Computed values

Calculations on silicon-site magnesium paired with carbon-site oxygen in 4H-silicon carbide (4H polytype, charge -1, spin 1/2, on the hexagonal site of C and the quasi-cubic site of Si, about Cs symmetry, nucleus: Mg with 1 O at 2.05 Å and 3 C at 2.07 to 2.10 Å, part of the defect, 3.42 Å from the atom with the most spin) with PBEsol on HSE06 geometries yield a ²⁵Mg quadrupolar coupling constant CQ of 13.0 MHz and a net spin within the atom's Voronoi cell of 0.004 electrons.
With r²SCAN on HSE06 geometries, we obtain for magnesium-site aluminum paired with a magnesium vacancy defect in magnesium oxide (MgO) (charge 0, spin 1/2, about Cs symmetry, nucleus: Mg with 6 O at 2.00 to 2.22 Å, 2.22 Å from the atom with the most spin) (remark: HSE06, which gave the structure, may spread the hole too far; its structure isn't quite that of the measured centre) a ²⁵Mg quadrupolar coupling constant CQ of 3.76 MHz and a net spin within the atom's Voronoi cell of 0.006 electrons.